{"compound": "orthorhombic Au4MgBa2Ge3", "space_group": "C222", "system": "substitutional indium on the germanium site (5-fold site), 1 in every 9 substituted", "method": "r²SCAN+SOC", "DOS within ~0.4 eV of EF [states/eV per atom]": 0.422}
{"compound": "monoclinic Sn2PbK2Se4", "space_group": "C2/m", "system": "substitutional antimony on the tin site, 1 in every 12 substituted", "method": "vdW-DF2", "remark": "doubtful: it includes the strain energy of another functional's geometry", "substitutional energy [eV]": 1.00}
{"compound": "SrRuO3", "space_group": "R-3m", "method": "DFT-PBEsol", "formation energy per atom [eV per atom]": -1.89}
{"compound": "In8PAs6Sb", "space_group": "Fmm2", "system": "neutral In vacancy (next to 3 As and 1 Sb), 32-atom cell", "method": "DFT-r2SCAN", "mean radial displacement of the defect's first coordination shell (positive outward) [angstrom]": -0.375, "largest host-atom relaxation distance [angstrom]": 0.598}
{"compound": "In3Ga2As5", "space_group": "C2", "system": "(100) surface, 18.7 Å film", "method": "DFT-HSE06", "ionization energy [eV]": 4.66}
{"compound": "rhombohedral BiLi6KO6", "space_group": "R-3m", "system": "neutral vacancy on the lithium sublattice, 28-atom supercell", "method": "DFT (LDA)", "M_tot per cell [μB]": 0.926, "largest single-site spin moment (m_max) [μB]": 0.135}
{"compound": "orthorhombic Ni2Ru4VTi", "space_group": "Cmmm", "method": "WC", "remark": "doubtful: it includes the strain energy of another functional's geometry", "mixing enthalpy with respect to P4/mmm VRu2Ni and P4/mmm TiRu2Ni [meV per atom]": -2.662}
{"compound": "monoclinic HgPH3", "space_group": "P2_1/m", "system": "2D sheet, 1-layer-thick film", "method": "DFT-HSE06", "EA [eV]": 2.73}
{"compound": "Sr2CaZn3Sn4", "space_group": "P-4m2", "system": "neutral Zn-on-Sn antisite (site 2 of 3), 30-atom cell", "method": "AM05", "DOS within ~0.4 eV of EF [states/eV per atom]": 0.323}
{"compound": "triclinic Nb3Se5", "space_group": "P1", "system": "substitutional chlorine on the selenium site (site 4 of 10), 1 in every 30 substituted", "method": "vdW-DF3-opt2", "remark": "doubtful: it includes the strain energy of another functional's geometry", "substitutional energy [eV]": 0.25}
{"compound": "monoclinic InAu2SbO4", "space_group": "P2/m", "method": "DFT-PBEsol", "V/N [Å3/atom]": 15.7}
{"compound": "YbZn2As2", "space_group": "P-3m1", "system": "(11-20) surface, 4.1 Å film", "method": "DFT-HSE06", "remark": "doubtful: it includes the strain energy of another functional's geometry", "surface energy γ [J/m²]": 0.67}
{"compound": "CaV4O8", "space_group": "P1", "system": "neutral V vacancy (site 2 of 4), 26-atom cell, from the pure elements", "method": "DFT-HSE06", "remark": "doubtful: it includes the strain energy of another functional's geometry", "formation enthalpy [eV]": 4.55}
{"compound": "BiInS3", "space_group": "Pnma", "system": "(001) surface, 19.5 Å film", "method": "SG4", "ionization energy [eV]": 5.78}
{"compound": "trigonal SrSiVBiO8", "space_group": "P3", "method": "PET-OMAD-S (machine-learned potential)", "highest Γ-point phonon frequency of the simulation cell [cm⁻¹]": 948.5}
{"compound": "BaGa", "space_group": "P63/mmc", "system": "(11-20) surface, 16.8 Å film", "method": "DFT-r2SCAN", "average nearest-neighbor distance ⟨dNN⟩ [angstrom]": 2.989, "slab thickness between the outermost nuclei [angstrom]": 14.32, "separation of the closest pair of atoms [angstrom]": 2.559}
{"compound": "tetragonal CuAg4", "space_group": "I4/m", "system": "(101) surface, 10.0 Å thick", "method": "DFT-HSE06", "remark": "doubtful", "DOS within ~0.2 eV of EF [states/eV per atom]": 0.277}
{"compound": "δ-Al3Pd2", "system": "substitutional calcium on the palladium site, 1 in every 18 substituted", "method": "r²SCAN+SOC", "DOS within ~0.4 eV of EF [states/eV per atom]": 0.235}
{"compound": "trigonal InSrP", "space_group": "P3m1", "system": "substitutional zinc on the indium site, 1 in every 9 substituted", "method": "PBEsol+D3", "remark": "doubtful", "substitutional energy [eV]": 0.50}
{"compound": "Ni4S", "space_group": "P-421c", "method": "PET-OMat-S (machine-learned potential)", "arithmetic mean of the Voigt and Reuss shear moduli [GPa]": 50.74, "modulus of elasticity (Hill average) [GPa]": 138.4, "single-crystal elastic constant C11 [GPa]": 248.1, "single-crystal elastic constant C12 [GPa]": 127.3, "single-crystal elastic constant C13 [GPa]": 133.6, "single-crystal elastic constant C33 [GPa]": 241.5}
{"compound": "PdAuBi6", "space_group": "R-3", "method": "DFT-PBEsol", "V/N [Å3/atom]": 27.5}
{"compound": "MoRuNi", "system": "(010) film, about 8 Å thick (on the ordered crystal's own axes)", "method": "DFT-r2SCAN", "DOS within ~0.2 eV of EF [states/eV per atom]": 1.032}
{"compound": "monoclinic SnAg5Se6", "space_group": "C2/m", "method": "DFT-r2SCAN", "DOS within ~0.4 eV of EF [states/eV per atom]": 0.402}
{"compound": "L21 AlCo2Mn", "system": "substitutional vanadium on the manganese site, 1 in every 8 substituted", "method": "PET-OMat-S (machine-learned potential)", "substitutional energy [eV]": -0.62}
{"compound": "orthorhombic Ga2InP2Sb", "space_group": "Imm2", "system": "(010) surface, 8.2 Å thick", "method": "DFT-PBEsol", "theoretical band gap Eg [eV]": 0.21}
{"compound": "hexagonal NbTiCAs", "space_group": "P-6m2", "system": "(11-20) surface, 8.1 Å thick", "method": "rMS-RPBEl", "work function Φ [eV]": 3.80}
{"compound": "tetragonal SnPd2La2", "space_group": "P4/mbm", "system": "(100) surface, 3.9 Å thick", "method": "SevenNet-l3i5 (machine-learned potential)", "surface energy γ [J/m²]": 0.81}
{"compound": "orthorhombic Zn2HgMg2Te5", "space_group": "Imm2", "method": "SOGGA", "mh* (harmonic average over directions) [m₀]": 0.372}
{"compound": "Mg2C3", "space_group": "Pnnm", "system": "Fe substituting for Mg, 1 in 16", "method": "DFT-PBEsol", "M_tot per cell [μB]": 4, "largest single-site spin moment (m_max) [μB]": 2.937}
{"compound": "orthorhombic NiHfGe", "space_group": "Pnma", "method": "SOGGA", "remark": "doubtful: it includes the strain energy of another functional's geometry", "formation energy per atom [eV per atom]": -0.85}
{"compound": "tetragonal Zn2Pt4MgGe", "space_group": "P4/mmm", "system": "substitutional nickel on the zinc site (next to 4 Ge and 8 Pt), 25% Ni-doped", "method": "DFT-r2SCAN", "lattice parameter a [angstrom]": 4.023, "lattice parameter c [angstrom]": 7.195, "average bond length at the dopant site (12 nearest neighbors) [angstrom]": 2.708, "per-atom volume change ΔV/V0 [%]": -1.237}
{"compound": "tetragonal WTa2", "space_group": "I4/mmm", "system": "(001) surface, 19.5 Å thick", "method": "mBEEF", "DOS within ~0.2 eV of EF [states/eV per atom]": 0.879}